Calculated properties

Compound, Space group, Case, Method, Remark, Result
Ta3B4, Immm, +2.4% biaxial strain in the (001) plane, LDA, -, density of states within about 0.2 eV of the Fermi level 0.287 states/eV per atom
Ga4GeSe3, No. 13, -, SevenNet-0 (machine-learned potential), -, energy of formation -0.25 eV per atom
WC-type NbN, P-6m2, +3% shear strain between [0001] and [11-20], PBEsol+DMFT, -, largest lasting moment of a d shell in the paramagnet 0.000 μB; largest instantaneous moment of a d shell 1.568 μB; mass enhancement of the quasiparticles 1.078
Co7Cu, Imm2, -, MACE-MPA-0 (machine-learned potential), without LO-TO splitting, top optical phonon 266 cm⁻¹
CuCd2AlTe4, I-42m, -, LDA, doubtful: it includes the strain energy of another functional's geometry, energy of formation -0.32 eV per atom
Ta4Ti5, No. 139, -, SG4, -, density of states within about 0.2 eV of the Fermi level 1.891 states/eV per atom
Ti2BiAs, No. 166, -, PET-MAD-S 1.6 (machine-learned potential), -, shear modulus (Hill average) 44.46 GPa; Young's modulus (Hill average) 114.4 GPa; elastic constant C11 145.6 GPa; elastic constant C12 52.87 GPa; elastic constant C13 70.64 GPa; elastic constant C33 125.7 GPa
Mg2PdAl, P63/mmc, -, PET-OMat-S (machine-learned potential), -, elastic constant C44 43.57 GPa; Poisson's ratio (Hill average) 0.261; longitudinal speed of sound in a polycrystal 5.666 km/s; transverse speed of sound in a polycrystal 3.223 km/s; elastic Debye temperature 405.1 K
Al3As2Se, No. 164, -, SevenNet-l3i5 (machine-learned potential), -, volume 18.8 Å³ per atom
YSc2S3, P-3m1, -2% uniaxial strain along [11-20], r²SCAN, -, mean transverse strain 0.669 %
Ga2CrTeO8, No. 65, +2.4% biaxial strain in the (001) plane, PBEsol, -, net moment 0.17 μB per atom
Sr2NiF6, No. 64, -, SevenNet-0 (machine-learned potential), -, volume 15.6 Å³ per atom
AgCu2AsSe4, No. 111, -, TASK, -, density of states within about 0.2 eV of the Fermi level 0.572 states/eV per atom
OsSn2, No. 69, -, BEEF-vdW, -, calculated band gap 0.00 eV
K2BaIrO5, No. 71, "+1% biaxial strain in the (001) plane, other dimensions held", SG4, -, "density of states within about 0.2 eV of the Fermi level 0.759 states/eV per atom; energy relative to the unstrained cell 1.961 meV/atom; mean in-plane stress, positive in tension 2.236 GPa"
AlMo5, No. 65, -0.75% biaxial strain in the (010) plane, HSE06, -, calculated band gap 0.00 eV
MnFe3PtPd, No. 25, -, PBEsol, doubtful, lowest optical phonon at the zone centre (negative if imaginary) 78.42 cm⁻¹
Na3RhO4, No. 139, -, PBEsol, -, volume 13.2 Å³ per atom
HfZr2VN4, No. 5, spins ferromagnetic, HSE06, -, density of states within about 0.4 eV of the Fermi level 0.202 states/eV per atom; spin polarisation near the Fermi level -12.02 %; largest spin moment on one atom 2.125 μB
ordered Sn2.5Si0.5C2, No. 8, -, r²SCAN, -, lattice constant a 10.43 Å; lattice constant b 3.540 Å; lattice constant c 9.899 Å; density 6.415 g/cm³; mean distance to the nearest neighbour 2.045 Å; β of the conventional cell 108.4 °
ZrAs2O6F2, P-3m1, +2.4% uniaxial strain along [0001], SevenNet-0+D3(BJ) (machine-learned potential), -, volume 16.0 Å³ per atom
CrPt4Zn, No. 123, -, HSE06, not the ground state; doubtful, energy of formation -0.41 eV per atom
Mo3Pt5, No. 123, -, SevenNet-0 (machine-learned potential), -, volume 15.5 Å³ per atom
NbRu, P4/nmm, -, PBEsol, -, energy of formation -0.07 eV per atom
Ir7Ag, No. 225, -, HSE06, -, volume 14.3 Å³ per atom
C2HCl5, No. 62, +2.4% uniaxial strain along [001], r2SCAN+D3(BJ), -, mean electron mass 1.75 electron masses
CuCdGe2As4, No. 82, -, r²SCAN, -, volume 23.2 Å³ per atom
Mg6TiO8, No. 225, -, HSE06, -, onset of strong absorption (10 per μm) 5.617 eV; reflectance at 589 nm 7.768 %; refractive index at 589 nm 1.773; extinction coefficient at 589 nm 0.000; refractive index at 193 nm 2.079; extinction coefficient at 193 nm 0.135
CuIr7, No. 225, -3% biaxial strain in the (001) plane, HSE06, "doubtful: the average over energy may be far from the value at the Fermi level itself, and can even change the other way", density of states within about 0.2 eV of the Fermi level 0.685 states/eV per atom
ordered Hf0.625Zr0.375N, No. 10, -1.5% biaxial strain in the (001) plane, r²SCAN, -, lattice constant a 5.490 Å; lattice constant b 3.158 Å; lattice constant c 10.78 Å; density 11.53 g/cm³; mean distance to the nearest neighbour 2.235 Å; shortest distance from Hf to its first shell of neighbours 2.218 Å
La3Ru2Ga3, No. 12, -, r2SCAN+D3(BJ), -, density of states within about 0.2 eV of the Fermi level 0.549 states/eV per atom
Mn2Mo3Pt2Ni3, No. 123, -2% biaxial strain in the (110) plane, BEEF-vdW, -, net moment 0.77 μB per atom